Simulation summary

LAK on r²SCAN geometries gives an O atom (bonded to 2 In and 2 Zn at 2.03 to 2.25 Å) (the lower in coupling of 2 such) in In-Zn-O in the amorphous phase (In:Zn at. ratio 5:1) (undefected host, quenched structure no. 5) (remark: such values missed their lab check; a learned potential made the glass) a ¹⁷O quadrupole coupling constant (C_Q) of 2.07 MHz. HSE06 gives the O-site Cl dopant in amorphous InGaZnO (In/Ga/Zn = 1/3/6) (O site whose first coordination shell was In, Zn, In and In at 2.12, 2.15, 2.29 and 2.41 Å, respectively) (remark: a learned potential made the glass; not checked against measurements; one site in one model; includes a lasting rearrangement of the glass) a Fermi level, counted upwards from the conduction band minimum, at which the ion takes two electrons and parts into a neutral O vacancy and a distant ion (charge +1) of 0.72 eV.